DFT results

r2SCAN run on RuAlSi (P-1) finished: ρλ along the worst axis = 91.4 ×10⁻¹⁶ Ω m²
r2SCAN run on RhCr₅ (No. 123) finished: ρλ along the worst axis = 27.6 ×10⁻¹⁶ Ω m², transport spin polarization = 27 %
r2SCAN run on NiZr₄ (No. 12) finished: ρλ along the worst axis = 21.0 ×10⁻¹⁶ Ω m²
r2SCAN+rVV10 run on CaSn2P2 (R-3m) finished: ρλ along the worst axis = 218 ×10⁻¹⁶ Ω m²
r2SCAN run on Sn₃Pt₄MgCa₂ (No. 115) finished: ρλ along the worst axis = 27.2 ×10⁻¹⁶ Ω m²
r2SCAN run on Fe₂Mn₂VTaGe₂ (No. 115) finished: ρλ along the worst axis = 23.7 ×10⁻¹⁶ Ω m², transport spin polarization = -17 %
r2SCAN run on Nb₃O (No. 167) finished: ρλ along the worst axis = 19.2 ×10⁻¹⁶ Ω m²
r2SCAN run on Ga₂Rh₃Ta (No. 123) finished: ρλ along the worst axis = 18.0 ×10⁻¹⁶ Ω m²